## amorphous HfO2 film surface with an areal OH density of 6.7/nm², reaction [C2H5O]* + Hf(NEtMe)4 → NEtMe* + [C2H5O]Hf(NEtMe)3 (Hf(NEtMe)4 = tetrakis(ethylmethylamido)hafnium) at a full inhibitor layer of ethanol (bound by EtOH + OH* → C2H5O* + H2O; 5.9 per nm²), less one molecule per cell,, 1.19 nm² surface unit cell, gas-phase pressure of 10 Pa
transition-state theory on optB88-vdW//r2SCAN+rVV10 results
remark: not checked against measurements; one patch of a glass that a learned potential made; the separated products may be too high; with estimated vibrations
Arrhenius activation energy for desorption of the gaseous product at 250 °C: 1.16 eV
common logarithm of k_des in s⁻¹ for the volatile product at 250 °C: 8.3